Simulation summary

| crystal | case | functional | gain in potential energy (at 6.76 fs) [eV] | gain in potential energy (at 14.83 fs) [eV] | gain in potential energy (at 23.83 fs) [eV] | gain in potential energy (at 35.83 fs) [eV] | gain in potential energy (at 49.33 fs) [eV] |
|---|---|---|---|---|---|---|---|
| clean Si(100)-p(2×2) buckled-dimer surface after addition of 1.7 HF per nm² | recoil ejection of F from the surface, PKA: outermost F with 1 F–Si bond to the surface, E_PKA = 6.825 eV, direction: outward normal, cell: 1.18 nm², temperature: 0 K, one trajectory | r2SCAN molecular dynamics | 1.56 | 3.21 | 4.30 | 5.12 | 5.53 |